{"formula": "LiZnBN2", "sg": "I-4m2", "xc": "DFT-r2SCAN", "mean atomic volume [Å3/atom]": 12.0}
{"formula": "KPd3Br7", "sg": "R3", "xc": "r2SCAN+rVV10", "mean atomic volume [Å3/atom]": 27.2}